Computed values

At the rev-vdW-DF2//r2SCAN+rVV10 level, the reaction Mo(CO)6 → MoC6O6(NH2)* (in which the surface's Si-N bond parts, with what it took from the surface in brackets) at a full inhibitor layer of butanoic acid (bound by nPrCOOH + NH2* → C4H7O2* + NH3; 4.3 per nm²) on amorphous Si₃N₄, surface groups: 4.3 NH₂/nm² + 4.3 NH/nm² (in-plane cell area 1.16 nm²) (remark: not checked against measurements; its edge-sharing tetrahedra may be unusually reactive; one patch of a glass that a learned potential made; the slab has a lower form) shows an E(adsorbed products) − E(separated reactants) of 0.88 eV. At the PBEsol level, the band of the N-C stretch of CH2 bonded to C and N (mixed with the N-C stretch of CH3 bonded to N; skeletal bend at Si bonded to N and three Si; one mode per cell) at the reacting site after the step Si-H* + Hf(NEtMe)4 → Si-NEtMe* + HfH(NEtMe)3 on Si(100)-(2×1), with one H on each dimer atom (1.2 nm² cell) (remark: the product may have lower forms) shows a bond length averaged over the stretching bonds of 1.455 angstrom. According to PBEsol on r2SCAN+rVV10 geometries, La in place of Zr paired with a vacancy of O at the 180° domain wall on (010) in polar orthorhombic (Pca21) ZrO2 (with the tetragonal pattern kept and the polar layers in register, charge +1, defect at (0, 0, 0) and (-0.25, -0.25, -0.25) of the non-polar parent's cell, 3-fold O site, one defect per 54 Å² of wall) (remark: not checked against measurements; the defect's form is only metastable; uncorrected for its images' field, which can attract the wall; the defect changes its form as the wall passes) has an energy difference between the two domains (absolute value) of 0.236 eV. At the r2SCAN+rVV10//rev-vdW-DF2 level, MoBr₄(ads) → MoBr₃(ads) + Br(ads) on Mo(110) at a N precoverage of 8.0 nm⁻² (slab cell with a surface area of 1.12 nm²) (remark: the same calculation in rev-vdW-DF2 missed its lab check on clean surfaces' barriers; the saddle has no imaginary mode on a rigid slab; the layer rearranges into a higher form than its reference, and a lower one may exist; the clean surface's value is doubtful) shows a TS energy shift, covered minus clean surface, gas-referenced of 3.63 eV. According to RPBE//rev-vdW-DF2, the reaction TiNBr* + H* → TiN* + HBr* on N/Ti-terminated TiN(100) (remark: freeing the products takes more than this barrier; only an estimate, as no saddle converged; a reactant or product has no intact minimum) has an energy barrier measured from the isolated adsorbed reactants of 2.19 eV. At the transition-state theory on optB88-vdW//r2SCAN+rVV10 (no better than guessing on published processes) level, the initial uptake of MoO2Cl2 with no inhibitor on Ru(0001), with a full layer of H in fcc hollows versus amorphous HfO2 with 6.7 OH per nm² (10 Pa precursor partial pressure) (remark: r2SCAN+rVV10 missed its lab check on sticking probabilities; first steps on ideal surfaces, not a film's selectivity; one patch of a glass that a learned potential made; the limits are for a further step that takes 1 s or no time; this approach missed its lab check on selectivity; uptake on H-covered Ru may be too low) shows a lower limit of log10 of the uptake rate on H-covered Ru over that on HfO2 (250 °C) of -16.8, a lower limit of log10 of the uptake rate on H-covered Ru over that on HfO2 (400 °C) of -16.8, a lower limit of log10 of the uptake rate on H-covered Ru over that on HfO2 (550 °C) of -16.8, a upper limit of log10 of the uptake rate on H-covered Ru over that on HfO2 (250 °C) of -10.6, a upper limit of log10 of the uptake rate on H-covered Ru over that on HfO2 (400 °C) of -9.1 and a upper limit of log10 of the uptake rate on H-covered Ru over that on HfO2 (550 °C) of -8.0. At the scalar-relativistic LDA level, an isolated pair of neutral H and Kr atoms (lowest electronic state found, head-on collision, by centre-of-mass energy) (remark: not checked against measurements) shows a classical turning point at 1 eV of 1.622 angstrom, a classical turning point at 3 eV of 1.304 angstrom, a classical turning point at 10 eV of 0.976 angstrom, a classical turning point at 30 eV of 0.731 angstrom, a classical turning point at 100 eV of 0.4915 angstrom and a classical turning point at 300 eV of 0.3063 angstrom. According to HSE06 on r2SCAN+rVV10 geometries, polar o-ZrO₂ with 3.12% of the cations replaced by Ca and 1.56% of the O sites left vacant as compensation (ε = -2% (biaxial), (111) film, Zr₃₁CaO₆₃ SQS supercell, uniform P reversal, oxygen moving across the cation planes via a Pbcm structure) has a calculated band gap E_g (at the transition state) of 4.77 eV. According to HISS, an Irᵢ center in baddeleyite-type HfO₂ (spin state with total moment 0 μB for defect charge +3 and 1 μB for defect charge +2) (remark: a lower electronic state was found; an unsure charge correction; the host also self-traps holes; such values missed their lab check) has an E_em^vert (h⁺ capture, initial q = +2) of 0.36 eV and a vertical optical transition energy for hole ionization at q = +3 of 5.23 eV. According to r2SCAN-D4//ωB97X-D3(BJ), the gas-phase dissociative ionization e⁻ + MoCp2Br → MoCpBr + Cp⁺ + 2 e⁻ (remark: not checked against measurements) has a thermochemical reaction threshold ΔE(0 K) of 11.68 eV. According to ωB97M-V/SMD//B3LYP-D4 with 12 explicit outer waters, [CoCl₂(OH)(H₂O)₂]− in water (trigonal bipyramidal, quartet) has a total intrinsic atomic orbital (IAO) charge on the outer waters of -0.29 e. At the r2SCAN+rVV10 level, WF₆ on clean Ta-terminated θ-TaN(0001) (adsorbed without dissociation, 1.12/nm²) (remark: the surface is metastable, as it has a lower form; at best metastable, as a reacted form is lower in r2SCAN+rVV10) shows a surface deformation energy of 0.29 eV, a deformation energy of the adsorbate of 3.49 eV, an interaction energy between the deformed adsorbate and the deformed surface of -6.78 eV and an adsorption energy contribution from nonlocal vdW correlation of -0.50 eV. At the transition-state theory on rev-vdW-DF2//r2SCAN+rVV10 level, the reaction Ge2H6(g) → Ge2H5* + H* (dissociative adsorption) at neighbouring atoms of two dimers in one row (bare Ge and bare Ge) on 2×1-reconstructed clean Si(001) (in-plane supercell area 2.36 nm²) (remark: r2SCAN+rVV10 missed its lab check on barriers) shows a log10 of the rate constant in s⁻¹ from the adsorbed state at 800 °C of 10.3 and a log10 of the rate constant in s⁻¹ from the adsorbed state at 1000 °C of 10.5. According to r2SCAN + T-matrix and Boltzmann transport, a Fe_In center in bixbyite In₂O₃ (In site with S₆ symmetry, neutral charge state, 5 unpaired electrons, defect concentration 1×10²⁰ cm⁻³) (remark: this method missed its lab check; leaves out scattering by the defect's spin or reorientation) has an average rate of phonon scattering by defects at 0.5 THz of 0.0060 ns⁻¹, an average rate of phonon scattering by defects at 1 THz of 0.096 ns⁻¹, an average rate of phonon scattering by defects at 1.5 THz of 0.50 ns⁻¹, an average rate of phonon scattering by defects at 2 THz of 1.7 ns⁻¹, an average rate of phonon scattering by defects at 3 THz of 16 ns⁻¹ and an average rate of phonon scattering by defects at 4 THz of 17 ns⁻¹. According to HISS + transition-state theory with r2SCAN prefactors, interstitial H in amorphous In-Zn oxide (In:Zn = 2:1) (168-atom sample no. 7) (remark: a learned potential made the glass; the activation energy is too high, to judge by measurements; the highest saddle's energy is only estimated) has a log₁₀(D / cm² s⁻¹) in charge state +1 at 100 °C of -19.1, a log₁₀(D / cm² s⁻¹) in charge state +1 at 200 °C of -15.2, a log₁₀(D / cm² s⁻¹) in charge state +1 at 300 °C of -12.7 and a log₁₀(D / cm² s⁻¹) in charge state +1 at 400 °C of -11.0. According to r²SCAN, diffusion of interstitial potassium in hexagonal La₂O₃ (path: the lowest for long-range travel within one plane, charge +1) (remark: not checked against measurements) has an E_m(ΔV/V_0 = -1.5%, hydrostatic strain) of 1.565 eV, an E_m(ΔV/V_0 = +1.5%, hydrostatic strain) of 1.067 eV, an activation energy for migration under -2% biaxial strain in the (001) plane of 0.692 eV, an activation energy for migration under +2% biaxial strain in the (001) plane of 1.836 eV, a diffusion barrier for the most favourable orientation under uniaxial [100] loading, strain -1% of 1.184 eV and a diffusion barrier for the most favourable orientation under uniaxial [100] loading, strain +1% of 1.294 eV. According to r2SCAN+rVV10, the reaction Al(CH3)3* → Al vacancy + Al(CH3)3(g) at a top Al atom (originally bonded to 2 O and 2 F) on amorphous Al₂O₃ with 7.2 F/nm² (1.11 nm² slab cell) (remark: not checked against measurements; a state may be metastable; one patch of a glass that a learned potential made; the surface is metastable, as it has a lower form) has a desorption energy of the volatile etch product of 1.52 eV. At the r²SCAN level, an In atom (neighbours O at 2.10, 2.12, 2.16, 2.18 and 2.26 Å; nearest metal Zn at 2.88 Å; 2.52 Å from the defect) at an O vacancy (charge +1; the missing O was bonded to 3 In; nearest metals In at 2.1 Å, In at 2.3 Å, In at 2.5 Å, Ga at 3.2 Å and Zn at 3.6 Å) in amorphous InGaZnO4 of low density (4.75 g/cm³) (remark: a learned potential made the glass; it may ionize in a larger cell; this form is never the stable one in HSE06) shows an integrated s spin density within the atom's PAW sphere of 0.023 electrons, a n_p↑ − n_p↓ within the atomic PAW sphere of 0.005 electrons and a d spin density integrated over the atom's PAW sphere of 0.002 electrons. At the transition-state theory on rev-vdW-DF2//r2SCAN+rVV10 level, methoxo(methyl)bis(methylcyclopentadienyl)hafnium adsorbed on a full inhibitor layer of ethanol (bound by EtOH → C2H5O* + ½ H2; 5.7 per nm²), less one molecule per cell, on bare Ru(0001) slab (in-plane cell area 1.57 nm², pressure of the gas 10 Pa) (remark: not checked against measurements; with estimated vibrations) shows a log₁₀ of the equilibrium fractional surface coverage of the undissociated molecule at 250 °C, reactions excluded of -10.3. According to RPBE//r2SCAN+rVV10, the etch reaction Ir(s) + 2 Hhfac(g) → Ir(hfac)2(g) + H2(g) of Ir bulk crystal (space group Fm-3m) (remark: only r2SCAN+rVV10 has a lab check's verdict) has a total reaction energy per atom removed of 2.43 eV. According to r2SCAN-D4//PBE0-D3(BJ), the gas-phase reaction Sn(OiPr)4 + H2O → Sn(OH)(OiPr)3 + iPrOH (remark: not checked against measurements) has a ΔH(298 K) of reaction of 6.2 kJ mol⁻¹. At the RPBE//rev-vdW-DF2 level, *SiH₂Cl → *SiHCl + *H on the Co/Si-terminated CoSi₂(110) facet (remark: not checked against measurements) shows a ΔE_rxn (species adsorbed separately) of 0.03 eV. At the ωB97M-V//ωB97X-D3(BJ) level, gaseous Ru(EtCp)Et(CO)2 (name: dicarbonyl(ethyl)(ethylcyclopentadienyl)ruthenium) shows a contribution of carbon 2p atomic orbitals to the molecular orbital holding the excess electron in the relaxed anion of 45 %, a contribution of ruthenium 4d atomic orbitals to the molecular orbital holding the excess electron in the relaxed anion of 26 %, a contribution of oxygen 2p atomic orbitals to the molecular orbital holding the excess electron in the relaxed anion of 16 %, a contribution of carbon 2s atomic orbitals to the molecular orbital holding the excess electron in the relaxed anion of 8 %, an excess-electron orbital weight outside the occupied free-atom shells (relaxed anion) of 5 % and an excess-electron orbital RMS radius (optimised anion) of 2.1 angstrom. According to B2GP-PLYP-D3(BJ)//ωB97X-D3(BJ), the gas-phase dissociative ionization e⁻ + GaEt → Ga⁺ + C2H5 + 2 e⁻ (remark: not checked against measurements) has a thermochemical reaction threshold ΔE(0 K) of 8.35 eV.